double perovskite Sr<sub>2</sub>CrNbO<sub>6</sub> | r²SCAN | magnetisation 0.00 T